Simulation summary

r2SCAN+rVV10 run on tetragonal InY₂LaO (space group P4/mmm, tetragonal), neutral La on the In site (LaIn), 30-atom supercell finished: average DOS within approximately ±0.4 eV of the Fermi level = 0.675 states/eV per atom
HSE06 run on Pt2Au2Cu3 (space group P-1), neutral Cu-on-Au antisite, 28-atom cell finished: average DOS within approximately ±0.4 eV of the Fermi level = 0.282 states/eV per atom
r2SCAN run on tetragonal Al₄Fe₅Cr (space group P4/mmm, tetragonal) (remark: doubtful) finished: average DOS within approximately ±0.4 eV of the Fermi level = 0.847 states/eV per atom, degree of spin polarisation around EF = -70.96 %, largest atomic spin magnetic moment = 1.188 μB
SCAN+rVV10 run on tetragonal Sc₄CSb₂ (space group I4/mmm, tetragonal) finished: average DOS within approximately ±0.4 eV of the Fermi level = 0.728 states/eV per atom